First-principles data

crystal & symmetry & case & method & remark & result \\
\hline
rocksalt SrTe & - & (110)-plane biaxial strain: +1.2% & DFT-PBE & - & harmonic mean of the directional hole effective masses 0.355 m_0; strain energy E$_{s}$ 2.056 meV atom⁻¹; direction-averaged in-plane stress σ$_{ip}$ (positive for tension) 0.742 GPa \\
Li$_{8}$SeO$_{3}$ & Pm-3m & - & LAK & - & harmonic mean of the directional hole effective masses 1.041 m_0 \\
beta-cristobalite SiO$_{2}$ & I-42d & under an applied pressure of 2 GPa & PBE+D3 & - & harmonic mean of the directional hole effective masses 5.694 m_0 \\
ordered In$_{0.5}$Ga$_{0.5}$N & P3m1 & - & DFT-PBE & - & harmonic mean of the directional hole effective masses 0.163 m_0 \\
BAlN$_{2}$ & Pmc2$_{1}$ & - & DFT-PBE & doubtful & harmonic mean of the directional hole effective masses 0.925 m_0 \\
LiBeSb & P4/nmm & - & DFT-PBEsol & - & harmonic mean of the directional hole effective masses 0.225 m_0; G$_{H}$ 23.28 GPa; Young's modulus E in the Hill approximation 59.28 GPa; c$_{11}$ 122.0 GPa; c$_{12}$ 8.72 GPa \\
Al$_{3}$BN$_{4}$ & Cm & - & DFT (LDA) & - & harmonic mean of the directional hole effective masses 0.825 m_0 \\
Cs2AgSbCl6 double perovskite & Fm-3m & at 2 GPa & DFT-r2SCAN & - & harmonic mean of the directional hole effective masses 0.367 m_0 \\
wurtzite AlN & P63mc & +4.5% biaxial strain in the (0001) plane & DFT-r2SCAN & - & harmonic mean of the directional hole effective masses 0.644 m_0; strain energy E$_{s}$ 57.47 meV atom⁻¹; direction-averaged in-plane stress σ$_{ip}$ (positive for tension) 18.26 GPa \\
tetragonal BaO2 & I4/mmm & - & DFT-r2SCAN & - & harmonic mean of the directional hole effective masses 3.027 m_0 \\
w-BN & - & under an applied pressure of 5 GPa & DFT-PBE & - & harmonic mean of the directional hole effective masses 0.695 m_0 \\
zincblende BP & - & +0.8% uniaxial deformation along [001] & GFN1-xTB (tight binding) & - & harmonic mean of the directional hole effective masses 0.238 m_0; strain energy E$_{s}$ 0.622 meV atom⁻¹; σ$_{uniaxial}$ (tensile > 0) 2.084 GPa \\